Computed values

TlSr3RhO6 (#167)
functional: r2SCAN meta-GGA
Rh-site Vzz: 4.89 ×10²¹ V/m²
η of the EFG at Rh: 0.00
O-site Vzz: -7.55 ×10²¹ V/m²
η of the EFG at O: 0.47
O quadrupolar coupling constant CQ (absolute value): 4.68 MHz
highest O NQR frequency: 1.35 MHz

Na2ZrTeSe2 (#12)
functional: r2SCAN+rVV10
Zr-site Vzz: -1.33 ×10²¹ V/m²
η of the EFG at Zr: 0.29
Zr quadrupolar coupling constant CQ (absolute value): 5.66 MHz
highest Zr NQR frequency: 1.67 MHz
Te-site Vzz: -9.63 ×10²¹ V/m²
η of the EFG at Te: 0.22

SnBiP (#12)
functional: r2SCAN+rVV10
Sn-site Vzz: -7.13 ×10²¹ V/m²
η of the EFG at Sn: 0.39
Bi-site Vzz: 19.5 ×10²¹ V/m²
η of the EFG at Bi: 0.70
Bi quadrupolar coupling constant CQ (absolute value): 199 MHz
highest Bi NQR frequency: 31.8 MHz

La2MgIrO6 (#148)
functional: r2SCAN meta-GGA
La-site Vzz: 9.85 ×10²¹ V/m²
η of the EFG at La: 0.30
La quadrupolar coupling constant CQ (absolute value): 49.1 MHz
highest La NQR frequency: 10.4 MHz
Mg-site Vzz: 0.43 ×10²¹ V/m²
η of the EFG at Mg: 0.26